r2SCAN+rVV10 gives the etch step F2(g) → F (on a further H) + F (on a further Si), with the surface's Si-H parted, which frees HF (the first reaction of F2 near the Si-Si back bond of (*Si)3SiF) on Si(111) with one H on each top Si atom (surface unit cell of 1.15 nm²) a zero-point correction to the reaction energy (from the separated reactants to the product) of 0.09 eV. r2SCAN+rVV10 predicts that the etch step (*Si)2(*SiF)GeF + H(g) → (*Si)2GeHF + *SiF• (H• breaking the Ge-Si dimer bond, from the Ge side) on Si₀.₅Ge₀.₅(100)-(2×1), with one F on each dimer atom (starting geometry around one Ge atom: Ge-F bond of 1.74 Å, Ge-Si bonds of 2.40, 2.41 and 2.46 Å, in a cell of 1.22 nm²) (remark: one random arrangement of the alloy) has a zero-point correction to the reaction energy (from the separated reactants to the product) of 0.19 eV.